Simulation summary

compound  system  method  remark  quadrupole coupling C_Q of ¹⁷O [MHz]
amorphous InGaZnO4  O atom (bonded to 3 In and 1 Ga; 3.79 Å from the defect) at interstitial H (charge -1; as a hydroxyl; nearest metals Zn at 2.3 Å, Ga at 2.5 Å, Zn at 2.8 Å, Ga at 2.9 Å and Ga at 3.2 Å)  HSE06 on r²SCAN geometries  such values missed their lab check; a learned potential made the glass; it may ionize in a larger cell; metals trap two of the electrons, and in HSE06 such forms are almost never as stable as charge +1; includes a lasting rearrangement of the glass; the sign means little, as η is near 1  2.19